Computed values

RPBE predicts that Ge solute atom at the Σ3 (111) symmetric tilt grain boundary about [1-10] in fcc Cu (one impurity atom per 0.66 nm²) (remark: only its sign in r2SCAN was checked against measurements) has a Rice-Wang change in the work of separation per solute atom (negative if embrittling) (solute at its most stable site on either fracture surface) of -0.64 eV. DFT-r2SCAN gives F at the Σ13 (510)[001] symmetric tilt grain boundary in bcc Mo (one solute atom per 0.76 nm²) (remark: only its sign was checked against measurements) a Rice-Wang change in the work of separation per solute atom (negative if embrittling) (solute left where the cleavage finds it) of -2.70 eV and a change in the work of separation per area (solute left where the cleavage finds it) of -0.57 J/m². DFT-PBEsol predicts that Mo substituting for Al at the Σ5 (310)[001] symmetric tilt grain boundary in CsCl-type RhAl (one solute atom per 0.84 nm²) (remark: not checked against measurements) has a Rice-Wang change in the work of separation per solute atom (negative if embrittling) (solute at its most stable site on either fracture surface) of 0.35 eV. RPBE predicts that the P_Ti substitutional defect at the (011) twin boundary in C54-type TiSi2 (1 solute atom per 1.13 nm², axes chosen with a < b < c) (remark: not checked against measurements; the fracture surfaces are metastable) has a Rice-Wang change in the work of separation per solute atom (negative if embrittling) (solute at its most stable site on either fracture surface) of -2.59 eV. RPBE predicts that Mo segregated at the Σ9 (114)[1-10] symmetric tilt grain boundary in bcc W (one impurity atom per 0.85 nm²) (remark: only its sign in r2SCAN was checked against measurements) has a Rice-Wang change in the work of separation per solute atom (negative if embrittling) (solute at its most stable site on either fracture surface) of -0.30 eV. DFT-r2SCAN gives Sb substituting for Si at the coincidence interface of tetragonal MoSi2(110) with Ti-terminated TiN(111) (solute coverage 1 atom per 0.71 nm², 4:9 coincidence cell, 0.1° rotation, TiN strained 0.9% and 0.6%) (remark: this method missed its lab check; an idealized interface, with no sites tried inside the TiN; the conductor would break within itself first) a Rice-Wang change in the work of separation per solute atom (negative if embrittling) (solute on the TiN fracture surface) of -2.65 eV and a change in the work of separation per area (solute on the TiN fracture surface) of -0.60 J/m². DFT-PBEsol predicts that Ti at the coincidence interface of Mo(110) with N-terminated TiN(111) (one solute atom per 0.98 nm², matched at 14:13 surface cells, rotated by 0.8°, TiN strained by 0.2% and -2.7%) (remark: the same calculation in r2SCAN missed its lab check; an idealized interface, with no sites tried inside the TiN; the fracture surfaces are metastable) has a Rice-Wang change in the work of separation per solute atom (negative if embrittling) (solute on the Mo fracture surface) of 0.94 eV. DFT-r2SCAN gives interstitial B at the coincidence interface of RuAl(110) with Ti-terminated TiN(111) (solute coverage 1 atom per 1.64 nm², 13:21 coincidence cell, 11.3° rotation, TiN strained 1.7% and -1.2%) (remark: this method missed its lab check; an idealized interface, with no sites tried inside the TiN; the conductor would break within itself first) a Rice-Wang change in the work of separation per solute atom (negative if embrittling) (solute on the RuAl fracture surface) of -0.08 eV and a change in the work of separation per area (solute on the RuAl fracture surface) of -0.01 J/m². DFT-r2SCAN predicts that B interstitial solute at the (011) TB in MnP-type NiSi (one impurity atom per 0.66 nm²) (remark: not checked against measurements) has a Rice-Wang change in the work of separation per solute atom (negative if embrittling) (solute at its most stable site on either fracture surface) of -0.94 eV, a change in the work of separation per area (solute at its most stable site on either fracture surface) of -0.23 J/m² and a free-surface segregation energy from an interstitial site in bulk NiSi (negative if bound) (solute at its most stable site on either fracture surface) of -1.44 eV. DFT-r2SCAN gives Ta impurity at the (11-24) symmetric tilt boundary with [1-100] tilt axis in hexagonal close-packed Ru (one impurity atom per 0.65 nm²) (remark: only its sign was checked against measurements; the host has moments that may be an artifact) a Rice-Wang change in the work of separation per solute atom (negative if embrittling) (solute at its most stable site on either fracture surface) of 0.00 eV and a change in the work of separation per area (solute at its most stable site on either fracture surface) of 0.00 J/m². DFT-PBEsol gives Zn at the coincidence interface of Ru(0001) with bcc Ta(110) (one solute per 0.76 nm² of interface, lattice-matched at 6:5 surface cells with a 19.5° twist, mismatch strain of 0.2% and -1.8% taken up by Ta) (remark: the same calculation in r2SCAN missed its lab check; an idealized interface, with no sites tried inside the Ta; the conductor would break within itself first) a Rice-Wang change in the work of separation per solute atom (negative if embrittling) (solute on the Ta fracture surface) of -0.40 eV. DFT-r2SCAN gives Cl substituting for Al at the Σ3 (112)[1-10] symmetric tilt grain boundary in L12 Al3Sc (one solute atom per 1.64 nm²) (remark: not checked against measurements; the host has moments that may be an artifact; the cut leaves faces that lie above the crystal's plain ones) a Rice-Wang change in the work of separation per solute atom (negative if embrittling) (solute left where the cleavage finds it) of -2.59 eV, a change in the work of separation per area (solute left where the cleavage finds it) of -0.25 J/m² and a free-surface segregation energy from a substitutional site in bulk Al3Sc (negative if bound) (solute left where the cleavage finds it) of -4.11 eV. DFT-PBEsol predicts that Zn replacing Al at the (112)[1-10] STGB in θ-CuAl2 (one impurity atom per 0.83 nm²) (remark: not checked against measurements; the fracture surfaces are metastable) has a Rice-Wang change in the work of separation per solute atom (negative if embrittling) (solute left where the cleavage finds it) of -0.07 eV. DFT-r2SCAN gives P substituting for Si at the (211) twin boundary in C11b MoSi2 (one solute atom per 0.85 nm²) (remark: not checked against measurements) a Rice-Wang change in the work of separation per solute atom (negative if embrittling) (solute at its most stable site on either fracture surface) of -0.84 eV, a change in the work of separation per area (solute at its most stable site on either fracture surface) of -0.16 J/m² and a free-surface segregation energy from a substitutional site in bulk MoSi2 (negative if bound) (solute at its most stable site on either fracture surface) of -1.25 eV. DFT-r2SCAN gives interstitial F at a Σ9 (221)[1-10] symmetric tilt grain boundary in CsCl-prototype RuAl (one impurity atom per 0.80 nm²) (remark: not checked against measurements) a Rice-Wang change in the work of separation per solute atom (negative if embrittling) (solute at its most stable site on either fracture surface) of -2.43 eV, a change in the work of separation per area (solute at its most stable site on either fracture surface) of -0.49 J/m² and a free-surface segregation energy from an interstitial site in bulk RuAl (negative if bound) (solute at its most stable site on either fracture surface) of -5.11 eV. DFT-PBEsol predicts that a Si_Al substitutional defect at the Σ9 (221)[1-10] symmetric tilt GB in NiAl (CsCl type) (one impurity atom per 0.74 nm²) (remark: not checked against measurements; the cut leaves faces that lie above the crystal's plain ones) has a Rice-Wang change in the work of separation per solute atom (negative if embrittling) (solute at its most stable site on either fracture surface) of -0.17 eV. RPBE gives P at the Σ3 (112)[1-10] symmetric tilt grain boundary in fcc Ir (one solute atom per 0.72 nm²) (remark: only its sign in r2SCAN was checked against measurements) a Rice-Wang change in the work of separation per solute atom (negative if embrittling) (solute left where the cleavage finds it) of -2.34 eV. DFT-PBEsol gives Mo-doped Σ11 (113)[1-10] symmetric tilt grain boundary in fcc Rh (one impurity atom per 0.84 nm²) (remark: only its sign in r2SCAN was checked against measurements) a Rice-Wang change in the work of separation per solute atom (negative if embrittling) (solute at its most stable site on either fracture surface) of -0.06 eV. DFT-PBEsol gives Si substituting for Ru at the coincidence interface of RuAl(110) with Ta-terminated WC-type TaN(0001) (one solute atom per 1.51 nm², matched at 6:10 surface cells, rotated by 24.7°, TaN strained by 1.6% and -0.5%) (remark: the same calculation in r2SCAN missed its lab check; an idealized interface, with no sites tried inside the TaN; a lower, rearranged form isn't counted; the conductor would break within itself first) a Rice-Wang change in the work of separation per solute atom (negative if embrittling) (solute on the TaN fracture surface) of -0.14 eV. RPBE gives Zn at the coincidence-site-lattice interface Ru(0001)/β-Si3N4(0001) (solute coverage 1 atom per 1.58 nm², 25:3 coincidence cell, 30° rotation, Si3N4 strained 2.6% and 2.6%) (remark: the same calculation in r2SCAN missed its lab check; an idealized interface, with no sites tried inside the Si3N4) a Rice-Wang change in the work of separation per solute atom (negative if embrittling) (solute on the Ru fracture surface) of -0.30 eV. DFT-r2SCAN gives C at the coincidence interface of Ir(111) with TiN(001) (one solute atom per 1.02 nm², matched at 16:11 surface cells, rotated by 4.3°, TiN strained by 3.6% and 0.3%) (remark: this method missed its lab check; an idealized interface, with no sites tried inside the TiN) a Rice-Wang change in the work of separation per solute atom (negative if embrittling) (solute on the TiN fracture surface) of 1.84 eV and a change in the work of separation per area (solute on the TiN fracture surface) of 0.29 J/m². DFT-r2SCAN gives Al at the Rh(111)/TiN(111) coincidence interface with N-terminated TiN (solute coverage 1 atom per 1.00 nm², 16:13 coincidence cell, 13.9° rotation, TiN strained -0.4% and -0.4%) (remark: this method missed its lab check; an idealized interface, with no sites tried inside the TiN; the host has moments that may be an artifact) a Rice-Wang change in the work of separation per solute atom (negative if embrittling) (solute on the TiN fracture surface) of 0.27 eV and a change in the work of separation per area (solute on the TiN fracture surface) of 0.04 J/m². DFT-r2SCAN gives Cu segregated to the coincidence interface between Ru(0001) and TiN(001) (solute coverage 1 atom per 1.01 nm², 16:11 coincidence cell, 4.3° rotation, TiN strained 3.1% and -0.2%) (remark: this method missed its lab check; an idealized interface, with no sites tried inside the TiN; may not be fully relaxed) a Rice-Wang change in the work of separation per solute atom (negative if embrittling) (solute on the TiN fracture surface) of 2.50 eV and a change in the work of separation per area (solute on the TiN fracture surface) of 0.40 J/m². DFT-PBEsol gives C at the coincidence interface of Cu(111) with Ta-terminated rock-salt TaN(111) (one solute atom per 0.72 nm², matched at 13:9 surface cells, rotated by 13.9°, TaN strained by -2.3% and -2.3%) (remark: the same calculation in r2SCAN missed its lab check; an idealized interface, with no sites tried inside the TaN; the partner has distorted; the conductor would break within itself first) a Rice-Wang change in the work of separation per solute atom (negative if embrittling) (solute on the Cu fracture surface) of 1.68 eV.